Computed values

## Li2CaSiSe4 (I-42m)
HSE06 hybrid DFT results
calculated least direct gap: 2.74 eV
calculated band gap with spin-orbit coupling: 2.72 eV

## C18H28Cl2F10P2Pd (P-1)
r²SCAN+rVV10 results
calculated least direct gap: 2.70 eV